DFT results

tetragonal Mn2NiGaC (space group No. 123) by DFT-r2SCAN -> electron occupation of the 4p subshell per gallium atom 2.6, centre of gravity of the occupied Ga 4p states with respect to the Fermi energy -3.46 eV, electron occupation of the 2p subshell per carbon atom 3.6, centre of gravity of the occupied C 2p states with respect to the Fermi energy -5.09 eV
rhombohedral Pt3Ga2S2 (space group No. 166) by DFT-r2SCAN -> electron occupation of the 5d subshell per platinum atom 8.8, centre of gravity of the occupied Pt 5d states with respect to the Fermi energy -4.04 eV, electron occupation of the 4s subshell per gallium atom 1.4, centre of gravity of the occupied Ga 4s states with respect to the Fermi energy -6.31 eV, electron occupation of the 4p subshell per gallium atom 1.9, centre of gravity of the occupied Ga 4p states with respect to the Fermi energy -4.49 eV
orthorhombic La3Au4Zn4 (space group No. 71) by DFT-r2SCAN -> electron occupation of the 5d subshell per lanthanum atom 2.4, centre of gravity of the occupied La 5d states with respect to the Fermi energy -2.42 eV, electron occupation of the 4f subshell per lanthanum atom 0.2, centre of gravity of the occupied La 4f states with respect to the Fermi energy -1.91 eV, electron occupation of the 5d subshell per gold atom 9.6, centre of gravity of the occupied Au 5d states with respect to the Fermi energy -5.00 eV
TiWMn (space group Cmcm) by DFT-r2SCAN -> electron occupation of the 3d subshell per titanium atom 2.9, centre of gravity of the occupied Ti 3d states with respect to the Fermi energy -1.97 eV, electron occupation of the 5d subshell per tungsten atom 5.0, centre of gravity of the occupied W 5d states with respect to the Fermi energy -2.69 eV, electron occupation of the 3d subshell per manganese atom 6.0, centre of gravity of the occupied Mn 3d states with respect to the Fermi energy -1.87 eV
W2CoRh (space group I4/mmm) by DFT-r2SCAN -> electron occupation of the 5d subshell per tungsten atom 5.0, centre of gravity of the occupied W 5d states with respect to the Fermi energy -3.10 eV, electron occupation of the 3d subshell per cobalt atom 7.8, centre of gravity of the occupied Co 3d states with respect to the Fermi energy -2.08 eV, electron occupation of the 4d subshell per rhodium atom 8.2, centre of gravity of the occupied Rh 4d states with respect to the Fermi energy -3.51 eV
monoclinic W3Al2GeSi3 (space group No. 5) by DFT-r2SCAN -> electron occupation of the 4p subshell per germanium atom 2.7, centre of gravity of the occupied Ge 4p states with respect to the Fermi energy -4.91 eV, electron occupation of the 3p subshell per silicon atom 2.7, centre of gravity of the occupied Si 3p states with respect to the Fermi energy -4.46 eV
tetragonal Sr2Rh3ZnSn4 (space group No. 115) by DFT-r2SCAN -> electron occupation of the 5p subshell per tin atom 3.0, centre of gravity of the occupied Sn 5p states with respect to the Fermi energy -2.86 eV
monoclinic Na3YU2Se6 (space group No. 12) by r2SCAN+rVV10 -> electron occupation of the 4d subshell per yttrium atom 1.8, electron occupation of the 6d subshell per uranium atom 2.0, electron occupation of the 5f subshell per uranium atom 3.2, U 5f-band center vs. VBM (occupied states) -0.34 eV, electron occupation of the 4p subshell per selenium atom 4.7, Se 4p-band center vs. VBM (occupied states) -3.47 eV
FeCo2Pt (space group I-4m2) by DFT-r2SCAN -> electron occupation of the 3d subshell per iron atom 6.6, centre of gravity of the occupied Fe 3d states with respect to the Fermi energy -3.16 eV, electron occupation of the 3d subshell per cobalt atom 7.7, centre of gravity of the occupied Co 3d states with respect to the Fermi energy -2.60 eV, electron occupation of the 5d subshell per platinum atom 9.1, centre of gravity of the occupied Pt 5d states with respect to the Fermi energy -4.04 eV
C7H11N3O5 (space group P21) by r2SCAN+rVV10 -> electron occupation of the 2p subshell per nitrogen atom 3.6, N 2p-band center vs. VBM (occupied states) -5.91 eV
rhombohedral K3Na3CoBr8 (space group No. 166) by r2SCAN+U+rVV10 -> electron occupation of the 3p subshell per potassium atom 6.0, K 3p-band center vs. VBM (occupied states) -11.89 eV, electron occupation of the 3d subshell per cobalt atom 7.2, Co 3d-band center vs. VBM (occupied states) -3.08 eV, electron occupation of the 4p subshell per bromine atom 5.7, Br 4p-band center vs. VBM (occupied states) -1.11 eV
monoclinic SrAg3Ge2 (space group No. 12) by DFT-r2SCAN -> electron occupation of the 4d subshell per silver atom 9.8, centre of gravity of the occupied Ag 4d states with respect to the Fermi energy -4.92 eV, electron occupation of the 4s subshell per germanium atom 1.6, centre of gravity of the occupied Ge 4s states with respect to the Fermi energy -8.49 eV, electron occupation of the 4p subshell per germanium atom 3.5, centre of gravity of the occupied Ge 4p states with respect to the Fermi energy -2.52 eV
V2Mo4Ge3C3 (space group C2/c) by DFT-r2SCAN -> electron occupation of the 4p subshell per germanium atom 2.7, centre of gravity of the occupied Ge 4p states with respect to the Fermi energy -3.85 eV, electron occupation of the 2p subshell per carbon atom 3.2, centre of gravity of the occupied C 2p states with respect to the Fermi energy -5.32 eV
IrCdTlH6 (space group P312) by DFT-r2SCAN -> electron occupation of the 5d subshell per iridium atom 8.1, Ir 5d-band center vs. VBM (occupied states) -1.84 eV, electron occupation of the 4d subshell per cadmium atom 10, Cd 4d-band center vs. VBM (occupied states) -7.40 eV, electron occupation of the 6s subshell per thallium atom 1.9, Tl 6s-band center vs. VBM (occupied states) -3.86 eV
triclinic MgFe2SbO6 (space group No. 1) by r2SCAN+U -> electron occupation of the 3d subshell per iron atom 5.9, Fe 3d-band center vs. VBM (occupied states) -5.21 eV, electron occupation of the 5s subshell per antimony atom 0.7, Sb 5s-band center vs. VBM (occupied states) -9.80 eV, electron occupation of the 5p subshell per antimony atom 1.0, Sb 5p-band center vs. VBM (occupied states) -6.49 eV
monoclinic Tl3CeBr2Cl6 (space group No. 10) by r2SCAN+rVV10 -> electron occupation of the 4p subshell per bromine atom 5.3, Br 4p-band center vs. VBM (occupied states) -1.71 eV, electron occupation of the 3p subshell per chlorine atom 5.3, Cl 3p-band center vs. VBM (occupied states) -2.50 eV